| formula | symmetry | system | method | remark | result |
|---|---|---|---|---|---|
| Ti2ZnN | P63/mmc, #194 | - | optB88-vdW | - | average DOS within approximately ±0.4 eV of the Fermi level 0.575 states/eV per atom |
| CuAu-I-type PtMn | - | chromium incorporated on the platinum sublattice (Cr_Pt), 1 of 16 replaced | mBEEF | - | average DOS within approximately ±0.4 eV of the Fermi level 0.403 states/eV per atom; spin polarization around the Fermi energy 1.52 %; net spin magnetic moment per cell 4.262 Bohr magnetons; largest atomic spin magnetic moment 3.951 Bohr magnetons |
| GaAl2P3 | P3m1, #156 | neutral gallium monovacancy (V_Ga) (site 2 of 2), supercell size: 48 atoms | r²SCAN | doubtful: the moment doesn't fit the electron count, so bands are partly filled on this k-mesh | net spin magnetic moment per cell 1.222 Bohr magnetons; largest atomic spin magnetic moment 0.371 Bohr magnetons |
| SnGe3Si10 | Cm, #8 | phosphorus incorporated on the germanium sublattice (P_Ge) (site 1 of 3), 1 of 6 replaced | GGA-PBEsol | doubtful: it relaxed to a cell whose proportions differ from the given one's by over 8% | calculated gap between the highest occupied and lowest unoccupied levels 0.000 eV |
| Ti9Zn3CN2 | P-3m1, #164 | - | PET-MAD-S 1.6 (machine-learned potential) | - | transverse acoustic velocity vT in polycrystalline form 3.194 km/s; θD from the mean sound velocity 445.4 K |
| W2TiMoTe8 | P-6m2, #187 | neutral tungsten monovacancy (V_W), supercell size: 36 atoms | r2SCAN+rVV10 | - | average displacement of first-nearest-neighbor atoms away from the defect site -0.034 Å; maximum host-atom displacement Δr_max 0.041 Å |
| Ba2CuO3 | Immm, #71 | (100) surface plane, 7.5 Å thick film | GGA-PBEsol | - | calculated bandgap energy 0.00 eV |
| MgHgZn2Te4 | I-4 | - | M05-2X | - | calculated largest eigenvalue gap in the neighborhood of the Fermi level 4.056 eV; calculated gap between the highest occupied and lowest unoccupied levels 4.056 eV |
| Si4C3Ge | Pm, #6 | neutral silicon monovacancy (V_Si) (site 4 of 8), 32-atom simulation cell, with respect to the elemental phases | GGA-PBEsol | - | defect formation energy 0.96 eV |
| FeCo8 | I4/mmm | - | MEAM (force field) | - | single-crystal elastic constant C44 111.9 GPa; νH 0.318; longitudinal sound speed in the polycrystalline material 6.010 km/s; transverse acoustic velocity vT in polycrystalline form 3.107 km/s; θD from the mean sound velocity 463.2 K |
| SnSi2Ge3 | C2/m, #12 | - | SevenNet-0 (machine-learned potential) | - | minimum optical phonon frequency ω_min at the Γ point (imaginary modes negative) 50.91 cm⁻¹ |
| Mg2Ga2Al3 | C2/m, #12 | (001) surface plane, 13.3 Å thick film | LDA | - | electron work function 4.30 eV |
| Sr2CaBN3 | P4/mmm, #123 | (110) surface plane, 13.0 Å thick film | LDA | - | EA 2.01 eV |
| Ti4RuFe3 | P4/mmm | (110) surface, 6.3 Å film | r²SCAN | doubtful | electron work function 4.59 eV |
| La3ZnIn2 | P-3m1, #164 | (10-10) surface plane, 14.1 Å thick film | MACE-MPA-0 (machine-learned potential) | - | surface energy 0.79 J m-2 |
| Sr2NiCu | R3m | (11-20) surface, 6.2 Å film | BEEF-vdW | - | average DOS within approximately ±0.2 eV of the Fermi level 0.844 states/eV per atom |